1. tetragonal Nb1 Se1 Ta1 (P4/nmm): optB86b-vdW (remark: doubtful: it includes the strain energy of another functional's geometry) energy of mixing from Ta2Se and Nb2Se in the P4/nmm structure -33.57 meV/atom